{"compound": "the gas-phase silylation SiH2Cl2 + SiHCl3 → SiH2ClSiCl3 + HCl", "method": "transition-state theory with Eckart tunneling on ωB97M-V//ωB97X-D3(BJ)", "remark": "not checked against measurements", "log₁₀[k_∞(100 °C)/(cm³ molec⁻¹ s⁻¹)]": -51.3, "log₁₀[k_∞(200 °C)/(cm³ molec⁻¹ s⁻¹)]": -43.6, "log₁₀[k_∞(300 °C)/(cm³ molec⁻¹ s⁻¹)]": -38.4, "log₁₀[k_∞(400 °C)/(cm³ molec⁻¹ s⁻¹)]": -34.8}
{"compound": "gas-phase reaction MoO2Br2 + Si(OH)2(OSiH3)2 → MoO2(OSi(OH)(OSiH3)2)Br + HBr", "system": "second reactant: a molecular model of a geminal silanol; surface modeled: silica", "method": "transition-state theory with Eckart tunneling on PBE0-D3(BJ)//ωB97X-D3(BJ)", "remark": "not checked against measurements; another of the model's groups binds in the highest saddle, which may lie too low", "log₁₀[k_∞(100 °C)/(cm³ molec⁻¹ s⁻¹)]": -21.3, "log₁₀[k_∞(200 °C)/(cm³ molec⁻¹ s⁻¹)]": -20.4, "log₁₀[k_∞(300 °C)/(cm³ molec⁻¹ s⁻¹)]": -19.8, "log₁₀[k_∞(400 °C)/(cm³ molec⁻¹ s⁻¹)]": -19.3}
{"compound": "gas-phase reaction SiCl3(CH2CH2CH3) + Si(OSiH3)3 → SiCl2(CH2CH2CH3) + SiCl(OSiH3)3", "system": "second reactant: a molecular model of an E′ centre, which is a threefold Si with an unpaired electron; surface modeled: silica", "method": "transition-state theory with Eckart tunneling on PBE0-D3(BJ)//ωB97X-D3(BJ)", "remark": "not checked against measurements", "log₁₀[k_∞(100 °C)/(cm³ molec⁻¹ s⁻¹)]": -23.0, "log₁₀[k_∞(200 °C)/(cm³ molec⁻¹ s⁻¹)]": -21.7, "log₁₀[k_∞(300 °C)/(cm³ molec⁻¹ s⁻¹)]": -20.8, "log₁₀[k_∞(400 °C)/(cm³ molec⁻¹ s⁻¹)]": -20.2}
{"compound": "gas-phase reaction Al(CH3)3 + SiH(NH2)3 → AlH(CH3)2 + Si(CH3)(NH2)3", "system": "second reactant: a molecular model of a hydride on nitride; surface modeled: silicon nitride", "method": "transition-state theory with Eckart tunneling on PW6B95-D3(BJ)//ωB97X-D3(BJ)", "remark": "not checked against measurements; the pair has a much lower bound form, so the molecule may stay on the site instead; another of the model's groups binds in the highest saddle, which may lie too low", "log₁₀[k_∞(100 °C)/(cm³ molec⁻¹ s⁻¹)]": -21.0, "log₁₀[k_∞(200 °C)/(cm³ molec⁻¹ s⁻¹)]": -20.0, "log₁₀[k_∞(300 °C)/(cm³ molec⁻¹ s⁻¹)]": -19.3, "log₁₀[k_∞(400 °C)/(cm³ molec⁻¹ s⁻¹)]": -18.8}
{"compound": "gas-phase protolysis Ir(EtCp)(chd) + HCl → Ir(chd)Cl + EtCpH", "system": "EtCpH: 1-ethylcyclopentadiene, chd: 1,3-cyclohexadiene", "method": "transition-state theory with Eckart tunneling on PW6B95-D3(BJ)//ωB97X-D3(BJ)", "remark": "the same calculation in ωB97M-V missed its lab check on rates", "log₁₀[k_∞(100 °C)/(cm³ molec⁻¹ s⁻¹)]": -29.1, "log₁₀[k_∞(200 °C)/(cm³ molec⁻¹ s⁻¹)]": -25.8, "log₁₀[k_∞(300 °C)/(cm³ molec⁻¹ s⁻¹)]": -23.6, "log₁₀[k_∞(400 °C)/(cm³ molec⁻¹ s⁻¹)]": -22.1}
{"compound": "formation of Ti(N(CH3)2)Cl3 and SiH3Cl from TiCl4 and SiH3N(CH3)2 by gas-phase ligand exchange", "method": "transition-state theory with Eckart tunneling on PBE0-D3(BJ)//ωB97X-D3(BJ)", "remark": "not checked against measurements", "log₁₀[k_∞(100 °C)/(cm³ molec⁻¹ s⁻¹)]": -20.3, "log₁₀[k_∞(200 °C)/(cm³ molec⁻¹ s⁻¹)]": -19.3, "log₁₀[k_∞(300 °C)/(cm³ molec⁻¹ s⁻¹)]": -18.6, "log₁₀[k_∞(400 °C)/(cm³ molec⁻¹ s⁻¹)]": -18.1}
{"compound": "gas-phase protolysis Mo(CH2CHCH2)Cp(CO)2 + HCl → Mo(CH2CHCH2)Cl(CO)2 + CpH", "method": "transition-state theory with Eckart tunneling on ωB97M-V//ωB97X-D3(BJ)", "remark": "this method missed its lab check on rates", "log₁₀[k_∞(100 °C)/(cm³ molec⁻¹ s⁻¹)]": -31.9, "log₁₀[k_∞(200 °C)/(cm³ molec⁻¹ s⁻¹)]": -27.9, "log₁₀[k_∞(300 °C)/(cm³ molec⁻¹ s⁻¹)]": -25.3, "log₁₀[k_∞(400 °C)/(cm³ molec⁻¹ s⁻¹)]": -23.5}
{"compound": "gas-phase oxidative addition IrCp(CO) + H2O → IrHCp(OH)(CO)", "method": "transition-state theory with Eckart tunneling on ωB97M-V//ωB97X-D3(BJ)", "remark": "this method missed its lab check on rates; needs a change of spin, so may be far slower; overstated, as the saddle lies below the reactants; may be far slower at low pressure; strong spin-orbit coupling is left out", "common logarithm of the limiting high-pressure second-order rate constant in cm³/(molecule·s) at 100 °C via the singlet pathway": -11.2, "common logarithm of the limiting high-pressure second-order rate constant in cm³/(molecule·s) at 200 °C via the singlet pathway": -11.8, "common logarithm of the limiting high-pressure second-order rate constant in cm³/(molecule·s) at 300 °C via the singlet pathway": -12.1, "common logarithm of the limiting high-pressure second-order rate constant in cm³/(molecule·s) at 400 °C via the singlet pathway": -12.4}
{"compound": "Ga(CH3)3 + SiH2Cl2 → Ga(SiHCl2)(CH3)2 + CH4 (silylation, gas phase)", "method": "transition-state theory with Eckart tunneling on CCSD(T)//ωB97X-D3(BJ)", "remark": "not checked against measurements; its basis overbinds saddles with such heavy atoms, so the barrier is probably too low", "log₁₀[k_∞(100 °C)/(cm³ molec⁻¹ s⁻¹)]": -33.6, "log₁₀[k_∞(200 °C)/(cm³ molec⁻¹ s⁻¹)]": -29.7, "log₁₀[k_∞(300 °C)/(cm³ molec⁻¹ s⁻¹)]": -27.0, "log₁₀[k_∞(400 °C)/(cm³ molec⁻¹ s⁻¹)]": -25.1}
{"compound": "the gas-phase ligand exchange MoOCl4 + Al(C2H5)3 → MoO(C2H5)Cl3 + Al(C2H5)2Cl", "method": "transition-state theory with Eckart tunneling on ωB97M-V//ωB97X-D3(BJ)", "remark": "not checked against measurements; overstated, as the saddle lies below the reactants", "log₁₀[k_∞(100 °C)/(cm³ molec⁻¹ s⁻¹)]": -11.4, "log₁₀[k_∞(200 °C)/(cm³ molec⁻¹ s⁻¹)]": -12.4, "log₁₀[k_∞(300 °C)/(cm³ molec⁻¹ s⁻¹)]": -13.0, "log₁₀[k_∞(400 °C)/(cm³ molec⁻¹ s⁻¹)]": -13.4}
{"compound": "IrF6 + SiH2I2 → IrF5I + SiH2FI (gas-phase ligand exchange)", "method": "transition-state theory with Eckart tunneling on r²SCAN-D4//ωB97X-D3(BJ)", "remark": "not checked against measurements; in ωB97M-V at 300 °C it's limited by collisions, so only an upper bound; one step's saddle wasn't found in DFT; overstated, as the saddle lies below the reactants; strong spin-orbit coupling is left out", "log₁₀[k_∞(100 °C)/(cm³ molec⁻¹ s⁻¹)]": -14.4, "log₁₀[k_∞(200 °C)/(cm³ molec⁻¹ s⁻¹)]": -14.2, "log₁₀[k_∞(300 °C)/(cm³ molec⁻¹ s⁻¹)]": -14.1, "log₁₀[k_∞(400 °C)/(cm³ molec⁻¹ s⁻¹)]": -14.0}
{"compound": "gas-phase abstraction pathway from HfF4 + CH3 to HfF3 + CH3F", "method": "transition-state theory with Eckart tunneling on r²SCAN-D4//ωB97X-D3(BJ)", "remark": "not checked against measurements; strong spin-orbit coupling is left out", "log₁₀[k_∞(100 °C)/(cm³ molec⁻¹ s⁻¹)]": -38.7, "log₁₀[k_∞(200 °C)/(cm³ molec⁻¹ s⁻¹)]": -32.9, "log₁₀[k_∞(300 °C)/(cm³ molec⁻¹ s⁻¹)]": -29.2, "log₁₀[k_∞(400 °C)/(cm³ molec⁻¹ s⁻¹)]": -26.6}
{"compound": "gas-phase abstraction pathway from SiH2Cl2 + CH3 to SiHCl2 + CH4", "method": "transition-state theory with Eckart tunneling on ωB97M-V//ωB97X-D3(BJ)", "log₁₀[k_∞(100 °C)/(cm³ molec⁻¹ s⁻¹)]": -16.0, "log₁₀[k_∞(200 °C)/(cm³ molec⁻¹ s⁻¹)]": -15.3, "log₁₀[k_∞(300 °C)/(cm³ molec⁻¹ s⁻¹)]": -14.7, "log₁₀[k_∞(400 °C)/(cm³ molec⁻¹ s⁻¹)]": -14.3}
{"compound": "the gas-phase reaction HfI4 + SiF(OSiH3)3 → HfFI3 + SiI(OSiH3)3", "system": "second reactant: a molecular model of a fluoride; surface modeled: silica", "method": "transition-state theory with Eckart tunneling on PW6B95-D3(BJ)//ωB97X-D3(BJ)", "remark": "not checked against measurements; another of the model's groups binds in the highest saddle, which may lie too low", "log₁₀[k_∞(100 °C)/(cm³ molec⁻¹ s⁻¹)]": -22.4, "log₁₀[k_∞(200 °C)/(cm³ molec⁻¹ s⁻¹)]": -21.1, "log₁₀[k_∞(300 °C)/(cm³ molec⁻¹ s⁻¹)]": -20.3, "log₁₀[k_∞(400 °C)/(cm³ molec⁻¹ s⁻¹)]": -19.6}
{"compound": "SiH3N(CH3)2 + Al(CH3)2Cl → SiH2ClN(CH3)2 + AlH(CH3)2 (gas-phase ligand exchange)", "method": "transition-state theory with Eckart tunneling on CCSD(T)//ωB97X-D3(BJ)", "remark": "not checked against measurements", "log₁₀[k_∞(100 °C)/(cm³ molec⁻¹ s⁻¹)]": -22.9, "log₁₀[k_∞(200 °C)/(cm³ molec⁻¹ s⁻¹)]": -21.4, "log₁₀[k_∞(300 °C)/(cm³ molec⁻¹ s⁻¹)]": -20.4, "log₁₀[k_∞(400 °C)/(cm³ molec⁻¹ s⁻¹)]": -19.7}
{"compound": "gas-phase addition Mo((CH3)3CN)2(N(CH3)2)2 + NH3 → Mo((CH3)3CNH)((CH3)3CN)(N(CH3)2)2(NH2)", "method": "transition-state theory with Eckart tunneling on PW6B95-D3(BJ)//ωB97X-D3(BJ)", "remark": "not checked against measurements; may be far slower at low pressure", "log₁₀[k_∞(100 °C)/(cm³ molec⁻¹ s⁻¹)]": -29.5, "log₁₀[k_∞(200 °C)/(cm³ molec⁻¹ s⁻¹)]": -26.5, "log₁₀[k_∞(300 °C)/(cm³ molec⁻¹ s⁻¹)]": -24.5, "log₁₀[k_∞(400 °C)/(cm³ molec⁻¹ s⁻¹)]": -22.9}